Calculated properties

| compound | space group | case | theory | remark | result |
|---|---|---|---|---|---|
| HfGeSi2O8 | Cmm2 | (010) surface, 9.5 Å film | HSE | - | computed min. direct gap 4.236 eV |
| Fe16IrAu | C2/m, No. 12 | - | GGA-PBEsol | - | average distance between Ir and its 14 nearest neighbours 2.675 Å; average distance between Au and its 14 nearest neighbours 2.690 Å |
| Sr3VN3 | Cmcm | neutral Sr vacancy (site 2 of 2), 28-atom cell | r²SCAN | - | net spin magnetisation per cell 2 μB; largest on-site spin moment 0.498 μB |
| SrAu2Cu(11-20) surface | R-3m, No. 166 | 11.1 Å thick film | r²SCAN+SOC | - | density of states within about 0.2 eV of the Fermi energy 0.294 states/eV per atom |
| BaMg4Ge2Si | P4/mmm | neutral Ge interstitial, 32-atom cell | r²SCAN | - | max. displacement of host atoms 3.555 Å |
| CrSnO2 | P6_3/mmc, No. 194 | - | r²SCAN+rVV10 | - | spin polarisation in the vicinity of the Fermi level 9.01 %; largest on-site spin moment 2.627 μB |
| Mg3Pd | - | film, in (11-20) orientation,, thickness ~12 Å, Au replacing the outermost Mg atoms | rev-vdW-DF2 | doubtful | density of states within about 0.2 eV of the Fermi energy 0.368 states/eV per atom |
| Si5Ge3Sn2 | Imm2, No. 44 | neutral Si_Ge center (site 3 of 3), 30-atom supercell | HISS | - | computed largest eigenvalue gap in the neighborhood of the Fermi level 0.728 eV; computed energy of the lowest unoccupied state relative to the highest occupied state 0.728 eV |